Calculated properties

optB88-vdW//r2SCAN+rVV10 predicts that the reaction N-H* + HfCp2Cl2 → N-Hf(C5H5)2Cl* + HCl (HfCp2Cl2 = dichlorobis(cyclopentadienyl)hafnium) at a full inhibitor layer of acetic acid (bound by AcOH + NH2* → C2H3O2* + NH3; 4.3 per nm²) on a-Si3N4 slab terminated by NH2 (4.3 nm⁻²) and NH (4.3 nm⁻²) (1.16 nm² periodic slab model) (remark: not checked against measurements; a spectator ligand has slipped on or left its metal; its edge-sharing tetrahedra may be unusually reactive; one patch of a glass that a learned potential made; the slab has a lower form) has a ΔE, separated reactants → adsorbed products of 2.32 eV.